r²SCAN+rVV10 gives HfMo2(111) (Fd-3m) deposited on RuB2(100) (Pmmn) an ideal work of separation of 5.29 J m⁻², a shortest nearest-neighbor distance across the interface of 2.17 Å and a V_CPD of -2.04 eV. r²SCAN+rVV10 predicts that Al3Sc(111) on a β-YF3-structured YF3(001) substrate (remark: this method failed a lab check: a work of adhesion's change between two substrates) has an ideal work of separation of 0.69 J m⁻², a work of adhesion (limited to the metal's work of cohesion) of 0.69 J m⁻² and a contact angle of 123 deg.